Computed values

triclinic B2 Mg1 O5 Zn1 (space group P1̄) was studied in HSE06, where its calculated VBM–CBM gap equals 6.34 eV.